DFT results

GGA-PBEsol predicts that ScYIr4 in F-43m has a ρ(300 K) of 83.9 μΩ-cm.
GGA-PBEsol gives orthorhombic Ga₃ZnSr₂ in Pmm2 (remark: doubtful: it relaxed to a cell whose proportions differ from the given one's by over 8%) a ρ(300 K) of 36.4 μΩ-cm.